DFT results

compound & space group & method & result \\
\hline
rhombohedral Cs3Y3PuO8 & R-3m, No. 166 & r2SCAN+U & unsigned on-site spin magnetic moment (Pu, w/ SOC) 3.39 μ_B; total spin magnetization with SOC 3.85 μB per formula unit \\
trigonal Bi4VTe7 & P-3m1, No. 164 & r2SCAN+rVV10 & calculated direct band gap 0.62 eV; calculated SOC-corrected band gap 0.00 eV \\
tetragonal MnRhAu2 & I-4m2, No. 119 & r2SCAN meta-GGA & enthalpy of formation -0.2 eV atom⁻¹ \\
monoclinic Ag2Al2Se3S & C2, No. 5 & r2SCAN + spin-orbit coupling & spin-orbit-induced spin splitting in the valence band 25 meV; spin-splitting parameter α of the valence band 0.27 eV Å; conduction-electron spin splitting 0.00 meV \\